TaTi5O12 (C2/m), O-site N (site 2 of 5), 1-in-24 replacement by HISS -> DOS near E_F (about ±0.4 eV) 0.171 states/eV per atom
FrCu3S2 (P-3m1), neutral O interstitial defect, simulation box of 36 atoms by PBEsol (remark: doubtful: the moment doesn't fit the electron count, so bands are partly filled on this k-mesh) -> calculated widest gap in the density of states around E_F 1.372 eV, calculated HOMO-LUMO gap 0.000 eV
La3Fe2B2N3 (I4/mmm), (1 0 0) surface plane, 3.6 Å thick film by r²SCAN -> total magnetic moment per atom 0.6 Bohr magnetons per atom
V2Si2O7 (C2/m) by r2SCAN0 -> calculated HOMO-LUMO gap 4.152 eV, highest spin moment of any atom 1.700 μB
KNiAu3C6N6 (P312), C-site Ge, 1-in-12 replacement by PBEsol+DMFT -> largest long-lived d-shell local moment in the paramagnetic state 1.800 μB, max. d-shell μ_inst 1.872 μB
Fe5B2Si (I4/mcm), B-site Al, 1-in-8 replacement by r²SCAN -> DOS near E_F (about ±0.4 eV) 0.536 states/eV per atom, near-E_F spin polarization -44.62 %, highest spin moment of any atom 2.623 μB
Hf4Ni4Si5Ge3 (Cm) by HSE06 -> formation enthalpy -0.6 eV atom⁻¹
Ta2Mo3 (R-3m), (0001) surface plane, 13.9 Å thick film by HSE06 (remark: doubtful: it includes the strain energy of another functional's geometry) -> surface energy γ 3.9 J/m²
HfTiSi2O8 (Cm), neutral O vacancy (site 3 of 8), simulation box of 36 atoms by PBEsol (remark: doubtful: the cell isn't fully relaxed) -> total spin moment m_s of the cell 2 μB, highest spin moment of any atom 0.784 μB
Sn3Ge2Si2 (P1), Si-site Al (next to 3 Ge and 1 Si), 1-in-8 replacement by PBEsol -> calculated HOMO-LUMO gap 0.000 eV
MoWPt4Ni3 (Cm) by MACE-MPA-0 (machine-learned potential) -> volume per atom 14 Å³ per atom
MoMnIr2 (P4/mmm), neutral N interstitial defect, 32 atoms per supercell, pure elements as reference by PET-OMat-S (machine-learned potential) -> defect formation energy 0.4 eV
ScAl2CNO (R-3m), La substituting for Sc (next to 6 C), 1 in 6 by HSE06 -> calculated widest gap in the density of states around E_F 0.870 eV, calculated HOMO-LUMO gap 0.870 eV
cubic RbNiF3 (Pm-3m), neutral F vacancy, 30-atom cell by PBEsol -> mean outward displacement of first-shell atoms from the defect site 0.022 Å, maximum displacement of a host atom from its unrelaxed position 0.084 Å
Ca2Cu4ZnGe3 (P-4m2), Zn-site Al, 1-in-4 replacement by PBEsol -> DOS near E_F (about ±0.4 eV) 0.386 states/eV per atom
Cs2BaCd2S4 (C2/m) by r²SCAN -> calculated band-gap energy 2.3 eV
Ba2AuP (R3m), (11-20) surface, 6.8 Å film by HSE06 -> ionisation energy 3.2 eV
BaAgBiS3 (P2_1/m), (1 0 0) surface plane, 8.2 Å thick film by PET-OMAD-S+D3(BJ) (machine-learned potential) -> surface energy γ 0.8 J/m²
NbRhPtCu (I-4m2), (100) surface, 3.9 Å film by HSE06 (remark: doubtful: it includes the strain energy of another functional's geometry) -> surface energy γ 2.4 J/m²
TiCo (Pnma), (0 1 0) surface plane, 10.2 Å thick film by HSE06 -> calculated band-gap energy 0.0 eV [expt.: bulk TiCo (Pm-3m): band gap = 0 eV (a metal, no gap)]
IrCo4Ag3 (P3m1) by PBEsol+DMFT -> largest long-lived d-shell local moment in the paramagnetic state 1.020 μB, max. d-shell μ_inst 1.691 μB, quasiparticle mass enhancement 1/Z 2.580
Cd2MgZn3O6 (Cm) by SCAN+rVV10 -> calculated band-gap energy 0.9 eV
TiV2Mn (Immm) by r²SCAN (remark: without LO-TO splitting) -> highest optical phonon frequency at Γ 303 1/cm
IrNi2 (I4/mmm) by MACE-MPA-0 (machine-learned potential) -> elastic constant C44 148.4 GPa, ν_H 0.316